GaN, complex formed by a cadmium-on-gallium substitution and the fluorine interstitial, charge -1, spin 1/2, about C1 symmetry, nucleus: Ga with 4 N at 1.93 to 1.95 Å, 4.54 Å from the atom with the most spin / DFT-HSE06 (remark: the isotropic part lacks core polarization) / isotropic hf interaction constant a of ⁶⁹Ga 11.5 MHz / anisotropic part (A∥ − a_iso)/2 of the ⁶⁹Ga hyperfine interaction 4.39 MHz